First-principles data

Within HSE06 on r2SCAN+rVV10 geometries, tetragonal (P42/nmc) ZrO2 with Sn on 6.25% of the cation sites (clamped to the polar phase's (001) plane at 0% biaxial strain, in its own lowest orientation, one quasi-random Zr30Sn2O64 cell) (remark: not checked against measurements) is found to have a ΔE_HOMO relative to the polar Pca2_1 film, aligned at the anions of -0.14 eV and a conduction-band-minimum shift from the polar Pca21 film's value, anion-aligned of 0.26 eV.
Within HSE06 on r2SCAN+rVV10 geometries, polar orthorhombic (Pca21) Hf0.5Zr0.5O2 with Zn on 3.12% of the cation sites and W on 3.12% of the cation sites (stress-free, one quasi-random Hf15Zr15ZnWO64 cell, uniform polarization reversal with oxygen crossing the cation planes, through Pbcm) is found to have a calculated band gap (at the transition state) of 3.75 eV.
Within HSE06 at r2SCAN's lattice, C_O–C_O in HfO2 (Pca21) (charge -2, at a 3-fold site of O and a 4-fold site of O, C1 symmetry, local vibrational mode: the highest of 2, mainly a stretch of C-C) (remark: its lab check passed, but had no case like this) is found to have a harmonic vibrational frequency of 1014 cm⁻¹.
adsorbed CH3CHCH2 on the Al/Cu-terminated (001) facet of the η2 phase of CuAl (lattice parameters a > c > b) was studied in rev-vdW-DF2 (remark: this method missed its lab check), where its binding energy to the surface (negative if bound) equals -1.27 eV and its formation energy relative to CH4(g) and H2(g) equals 1.56 eV.